CsRbKCdF5 (space group Imm2) by PBEsol → ΔEf -2.56 eV per atom
monoclinic MgCd3S2Te2 (space group Cm) by PET-MAD-S 1.6+D3(BJ) (machine-learned potential) → ΔEf -0.86 eV per atom
orthorhombic VMoB2 (space group Pmc2_1) by r²SCAN+SOC → ΔEf -0.72 eV per atom
Hf3BSe3 (space group P21/m) by PBEsol → ΔEf -1.20 eV per atom
monoclinic Ge3S2Se (space group P2_1/m) by HSE06 (remark: doubtful: it includes the strain energy of another functional's geometry) → ΔEf -0.19 eV per atom
cubic PtPdCu2 (space group Fm-3m) by r²SCAN → ΔEf -0.14 eV per atom
cubic Li8S3O (space group Pm-3m) by PBEsol → ΔEf -1.41 eV per atom
Li2TeCl6 (space group P-31m) by rVV10 → ΔEf -1.35 eV per atom